Computed values

With DFT (r2SCAN), we obtain for B4 Co1 Hf1 (#55) a NN B–B separation of 1.69 angstrom, a first-neighbor distance r(Co–B) of 2.12 angstrom and a first-neighbor distance r(Hf–B) of 2.47 angstrom.